Within PBEsol on HSE06 geometries, the (Si_Hf–P_Si) defect complex in HfSiO4 [I41/amd, tetragonal] (charge 0, spin 1/2, about C1 symmetry, nucleus: O with 1 Si at 1.62 Å and 1 Hf at 2.18 Å, 2.3 Å from the atom with the most spin) is found to have an a_iso(¹⁷O) of -109 MHz, an anisotropic ¹⁷O hyperfine coupling constant b (A∥ = a + 2b) of -9.03 MHz, a nuclear quadrupole coupling constant of ¹⁷O of 3.15 MHz and a spin-up minus spin-down electron count in the atom's Voronoi cell of 0.075 electrons. Within hybrid DFT (HSE06), Al on Si's site next to Hf on Si's site in alpha-quartz SiO2 [P3221] (charge 0, spin 1/2, about C1 symmetry, nucleus: O with 1 Si at 1.62 Å and 1 Al at 1.73 Å, 2.38 Å from the atom with the most spin) (remark: HSE06, which gave the structure, may spread the hole too far) is found to have an a_iso(¹⁷O) of -36.8 MHz, an anisotropic ¹⁷O hyperfine coupling constant b (A∥ = a + 2b) of -45.6 MHz, a nuclear quadrupole coupling constant of ¹⁷O of 3.91 MHz, an asymmetry parameter of the electric-field-gradient (EFG) tensor of 0.71, a spin-up minus spin-down electron count in the atom's Voronoi cell of 0.271 electrons and a PAW-sphere s spin population of the atom of 0.007 electrons. The (N_O–N_O) defect complex in ordered Hf0.5Zr0.5O2 [Pc, monoclinic] (polar orthorhombic phase, Hf and Zr in alternate (001) planes, charge +3, spin 1/2, on the O site with 2 Hf and 1 Zr at a mean 2.11 Å and the O site with 2 Hf and 2 Zr at a mean 2.19 Å, about C1 symmetry, nucleus: O with 2 Hf at 2.04 to 2.15 Å and 1 Zr at 2.18 Å, 2.61 Å from the atom with the most spin) was studied in hybrid DFT (HSE06), where its a_iso(¹⁷O) equals -9.94 MHz, its anisotropic ¹⁷O hyperfine coupling constant b (A∥ = a + 2b) equals -3.91 MHz, its nuclear quadrupole coupling constant of ¹⁷O equals 1.02 MHz, its asymmetry parameter of the electric-field-gradient (EFG) tensor equals 0.74, its spin-up minus spin-down electron count in the atom's Voronoi cell equals 0.023 electrons and its PAW-sphere s spin population of the atom equals 0.001 electrons. The (Mg_Al–Ga_Al) defect complex in corundum (Al2O3) (charge 0, spin 1/2, about C1 symmetry, nucleus: O with 3 Al at 1.86 to 1.95 Å and 1 Ga at 2.08 Å, 2.54 Å from the atom with the most spin) was studied in DD-PBE0 on HSE06 geometries, where its a_iso(¹⁷O) equals -8.11 MHz, its anisotropic ¹⁷O hyperfine coupling constant b (A∥ = a + 2b) equals -8.48 MHz, its nuclear quadrupole coupling constant of ¹⁷O equals 2.60 MHz and its spin-up minus spin-down electron count in the atom's Voronoi cell equals 0.045 electrons. Within r2SCAN on HSE06 geometries, F on O's site next to Y on Hf's site in HfO2 [Pca21] (charge -1, spin 1/2, on the O site with 3 Hf at a mean 2.10 Å, about C1 symmetry, nucleus: O with 4 Hf at 2.12 to 2.21 Å, 2.13 Å from the atom with the most spin) (remark: this charge is never the stable one; the electron may be partly the host's own; in a test radical the isotropic part was over 25% off the all-electron value) is found to have an a_iso(¹⁷O) of -16.3 MHz and an anisotropic ¹⁷O hyperfine coupling constant b (A∥ = a + 2b) of -7.51 MHz. Within PBEsol on HSE06 geometries, the (Sn_Ga–Fe_Ga) defect complex in beta-Ga2O3 [C2/m, monoclinic] (charge +1, spin 5/2, on the Ga site with 6 O at a mean 2.00 Å and the Ga site with 6 O at a mean 2.00 Å, about C1 symmetry, nucleus: O with 2 Ga at 1.84 to 1.94 Å and 1 Fe at 1.96 Å, 1.96 Å from the atom with the most spin) is found to have an a_iso(¹⁷O) of -12.9 MHz, an anisotropic ¹⁷O hyperfine coupling constant b (A∥ = a + 2b) of -2.13 MHz, a nuclear quadrupole coupling constant of ¹⁷O of 4.11 MHz and a spin-up minus spin-down electron count in the atom's Voronoi cell of 0.178 electrons. The (N_O–N_O) defect complex in monoclinic ZrO2 (charge +3, spin 1/2, on the O site with 3 Zr at a mean 2.09 Å and the O site with 3 Zr at a mean 2.09 Å, about C1 symmetry, nucleus: O with 4 Zr at 2.15 to 2.26 Å, 2.63 Å from the atom with the most spin) was studied in hybrid DFT (HSE06), where its a_iso(¹⁷O) equals -2.61 MHz, its anisotropic ¹⁷O hyperfine coupling constant b (A∥ = a + 2b) equals -1.21 MHz, its nuclear quadrupole coupling constant of ¹⁷O equals -0.91 MHz, its asymmetry parameter of the electric-field-gradient (EFG) tensor equals 0.10, its spin-up minus spin-down electron count in the atom's Voronoi cell equals 0.009 electrons and its p-orbital spin population in the atom's PAW sphere equals 0.004 electrons. Within DD-PBE0 on HSE06 geometries, Pd on Zn's site in wurtzite ZnO [P63mc] (charge -1, spin 1/2, about Cs symmetry, nucleus: O with 3 Zn at 1.90 to 1.95 Å and 1 Pd at 2.11 Å, 2.11 Å from the atom with the most spin, mean of 2 alike) is found to have an a_iso(¹⁷O) of -8.96 MHz, an anisotropic ¹⁷O hyperfine coupling constant b (A∥ = a + 2b) of -9.30 MHz, a nuclear quadrupole coupling constant of ¹⁷O of 1.19 MHz and a spin-up minus spin-down electron count in the atom's Voronoi cell of 0.049 electrons. The (Li_Mg–B_Mg) defect complex in MgO [Fm-3m, cubic] (charge +1, spin 1/2, about Cs symmetry, nucleus: O with 6 Mg at 2.09 to 2.13 Å, 2.94 Å from the atom with the most spin, mean of 2 alike) was studied in r2SCAN on HSE06 geometries (remark: HSE06, which gave the structure, may spread the hole too far; in a test radical the isotropic part was over 25% off the all-electron value), where its a_iso(¹⁷O) equals -4.20 MHz and its anisotropic ¹⁷O hyperfine coupling constant b (A∥ = a + 2b) equals -6.64 MHz. The Sn_La defect in A-La2O3 (charge -2, spin 1/2, about C1 symmetry, nucleus: O with 1 Sn at 2.31 Å and 3 La at 2.31 to 2.45 Å, 2.31 Å from the atom with the most spin, mean of 2 alike) was studied in r2SCAN on HSE06 geometries (remark: this charge is never the stable one; in a test radical the isotropic part was over 25% off the all-electron value), where its a_iso(¹⁷O) equals -23.5 MHz and its anisotropic ¹⁷O hyperfine coupling constant b (A∥ = a + 2b) equals -9.74 MHz. The (P_Si–C_N) defect complex in sinoite (Si2N2O) (charge +1, spin 1/2, about C1 symmetry, nucleus: O with 2 Si at 1.62 to 1.63 Å, 2.82 Å from the atom with the most spin) was studied in DD-PBE0 on HSE06 geometries, where its a_iso(¹⁷O) equals -5.62 MHz, its anisotropic ¹⁷O hyperfine coupling constant b (A∥ = a + 2b) equals -3.42 MHz, its nuclear quadrupole coupling constant of ¹⁷O equals -5.36 MHz and its spin-up minus spin-down electron count in the atom's Voronoi cell equals 0.019 electrons. The (Zn_In–Ti_In) defect complex in c-In2O3 (charge +1, spin 1/2, on the In site with 6 O at a mean 2.19 Å and the In site with 6 O at a mean 2.19 Å, about C1 symmetry, nucleus: O with 4 In at 2.15 to 2.29 Å, 2.66 Å from the atom with the most spin) was studied in hybrid DFT (HSE06) (remark: a lower, rearranged state exists), where its a_iso(¹⁷O) equals -12.8 MHz, its anisotropic ¹⁷O hyperfine coupling constant b (A∥ = a + 2b) equals -15.6 MHz, its nuclear quadrupole coupling constant of ¹⁷O equals -1.26 MHz, its asymmetry parameter of the electric-field-gradient (EFG) tensor equals 0.39, its spin-up minus spin-down electron count in the atom's Voronoi cell equals 0.087 electrons and its PAW-sphere s spin population of the atom equals 0.002 electrons. The Co_Ge defect in rutile GeO2 [P42/mnm, tetragonal] (charge -2, spin 3/2, about D2h symmetry, nucleus: O with 2 Ge at 1.81 Å and 1 Co at 2.01 Å, 2.01 Å from the atom with the most spin, mean of 2 alike) was studied in PBEsol on HSE06 geometries, where its a_iso(¹⁷O) equals -28.2 MHz, its anisotropic ¹⁷O hyperfine coupling constant b (A∥ = a + 2b) equals -1.89 MHz, its nuclear quadrupole coupling constant of ¹⁷O equals 6.62 MHz and its spin-up minus spin-down electron count in the atom's Voronoi cell equals 0.059 electrons. The (H_i–Mg_Ti) defect complex in rutile (TiO2) (charge 0, spin 1/2, about C1 symmetry, nucleus: O with 3 Ti at 1.95 to 1.97 Å, 2.73 Å from the atom with the most spin) was studied in PBEsol on HSE06 geometries (remark: this charge is never the stable one), where its a_iso(¹⁷O) equals -4.84 MHz, its anisotropic ¹⁷O hyperfine coupling constant b (A∥ = a + 2b) equals -6.93 MHz, its nuclear quadrupole coupling constant of ¹⁷O equals 1.00 MHz and its spin-up minus spin-down electron count in the atom's Voronoi cell equals 0.043 electrons. Within PBEsol on HSE06 geometries, the (O_i–O_i) defect complex in cubic Y2O3 [Ia-3, cubic] (charge +1, spin 1/2, about C1 symmetry, nucleus: O with 1 O at 1.46 Å and 3 Y at 2.23 to 2.43 Å, part of the defect, 2.72 Å from the atom with the most spin) is found to have an a_iso(¹⁷O) of 1.01 MHz, an anisotropic ¹⁷O hyperfine coupling constant b (A∥ = a + 2b) of -1.98 MHz, a nuclear quadrupole coupling constant of ¹⁷O of -17.1 MHz and a spin-up minus spin-down electron count in the atom's Voronoi cell of 0.012 electrons.